Calculated properties

| compound | space group | functional | atomic volume [Å^3/atom] |
|---|---|---|---|
| monoclinic ordered HgSe0.5Te0.5 | C2, No. 5 | DFT-PBEsol | 32 |